Task: estimate the r2SCAN+rVV10 result for K$_{2}$AuTaS$_{4}$ in Fddd, No. 70.
Answer: V$_{zz}$(K) 0.58 ×10²¹ V/m², EFG asymmetry parameter η at the K site 0.61, magnitude of the K quadrupole coupling constant 0.852 MHz, position of the highest-frequency peak in the potassium NQR spectrum 0.452 MHz, V$_{zz}$(Ta) 4.84 ×10²¹ V/m² and EFG asymmetry parameter η at the Ta site 0.63

Task: estimate the DFT (r2SCAN) result for Y$_{4}$SiS$_{3}$ in Pm$\bar{3}$m, No. 221.
Answer: V$_{zz}$(Si) 0.00 ×10²¹ V/m², V$_{zz}$(S) 1.44 ×10²¹ V/m², EFG asymmetry parameter η at the S site 0.00, magnitude of the S quadrupole coupling constant 2.42 MHz and position of the highest-frequency peak in the sulfur NQR spectrum 1.21 MHz

Task: estimate the DFT (r2SCAN) result for La$_{2}$ScIr$_{3}$Ge$_{4}$ in P$\bar{4}$m2, No. 115.
Answer: V$_{zz}$(La) 5.55 ×10²¹ V/m², EFG asymmetry parameter η at the La site 0.14, magnitude of the La quadrupole coupling constant 27.6 MHz, position of the highest-frequency peak in the lanthanum NQR spectrum 5.91 MHz, V$_{zz}$(Sc) 2.32 ×10²¹ V/m² and EFG asymmetry parameter η at the Sc site 0.00

Task: estimate the DFT (r2SCAN) result for Ba$_{3}$La$_{2}$MoO$_{9}$ in P$\bar{3}$m1, No. 164.
Answer: V$_{zz}$(La) 4.11 ×10²¹ V/m², EFG asymmetry parameter η at the La site 0.00, magnitude of the La quadrupole coupling constant 20.5 MHz, position of the highest-frequency peak in the lanthanum NQR spectrum 4.38 MHz, V$_{zz}$(Mo) -0.93 ×10²¹ V/m² and EFG asymmetry parameter η at the Mo site 0.00

Q: What does DFT (r2SCAN) give for CaZn6Ga6 in Immm?
A: The V$_{zz}$(Ca) is 0.03 ×10²¹ V/m².

Q: What does r2SCAN+rVV10 give for Sc$_{2}$PTe$_{2}$ in R$\bar{3}$m, No. 166?
A: The V$_{zz}$(Sc) is -0.95 ×10²¹ V/m², the EFG asymmetry parameter η at the Sc site is 0.00, the magnitude of the Sc quadrupole coupling constant is 5.06 MHz, the position of the highest-frequency peak in the scandium NQR spectrum is 1.08 MHz, the V$_{zz}$(P) is -0.51 ×10²¹ V/m² and the EFG asymmetry parameter η at the P site is 0.00.

Q: What does r2SCAN+rVV10 give for Fr$_{3}$Sb$_{2}$Br$_{9}$ in P$\bar{3}$m1, No. 164?
A: The V$_{zz}$(Sb) is -4.12 ×10²¹ V/m², the EFG asymmetry parameter η at the Sb site is 0.00, the magnitude of the Sb quadrupole coupling constant is 54.0 MHz and the position of the highest-frequency peak in the antimony NQR spectrum is 16.2 MHz.

Q: What does DFT (r2SCAN) give for ZrAs2O7 in C2/c?
A: The V$_{zz}$(Zr) is 3.33 ×10²¹ V/m², the EFG asymmetry parameter η at the Zr site is 0.61, the magnitude of the Zr quadrupole coupling constant is 14.2 MHz, the position of the highest-frequency peak in the zirconium NQR spectrum is 4.00 MHz, the V$_{zz}$(As) is 10.1 ×10²¹ V/m² and the EFG asymmetry parameter η at the As site is 0.14.

Q: What does DFT (r2SCAN) give for Ba$_{4}$Os$_{6}$O$_{18}$Cl in I23, No. 197?
A: The V$_{zz}$(Ba) is 10.6 ×10²¹ V/m², the EFG asymmetry parameter η at the Ba site is 0.00, the magnitude of the Ba quadrupole coupling constant is 60.7 MHz, the position of the highest-frequency peak in the barium NQR spectrum is 30.4 MHz and the V$_{zz}$(Cl) is 0.00 ×10²¹ V/m².

Q: What does DFT (r2SCAN) give for La2PdSi in P21/m?
A: The V$_{zz}$(Pd) is 17.5 ×10²¹ V/m², the EFG asymmetry parameter η at the Pd site is 0.34, the magnitude of the Pd quadrupole coupling constant is 279 MHz, the position of the highest-frequency peak in the palladium NQR spectrum is 81.9 MHz, the V$_{zz}$(Si) is 1.30 ×10²¹ V/m² and the EFG asymmetry parameter η at the Si site is 0.65.

Task: estimate the DFT (r2SCAN) result for La$_{2}$Pd$_{6}$BSb in R$\bar{3}$m, No. 166.
Answer: V$_{zz}$(Sb) 2.26 ×10²¹ V/m², EFG asymmetry parameter η at the Sb site 0.00, magnitude of the Sb quadrupole coupling constant 29.7 MHz and position of the highest-frequency peak in the antimony NQR spectrum 8.90 MHz

Q: What does DFT (r2SCAN) give for La$_{6}$TeO$_{12}$ in R$\bar{3}$, No. 148?
A: The V$_{zz}$(La) is -19.3 ×10²¹ V/m², the EFG asymmetry parameter η at the La site is 0.53, the magnitude of the La quadrupole coupling constant is 96.3 MHz, the position of the highest-frequency peak in the lanthanum NQR spectrum is 20.0 MHz, the V$_{zz}$(Te) is 2.95 ×10²¹ V/m² and the EFG asymmetry parameter η at the Te site is 0.00.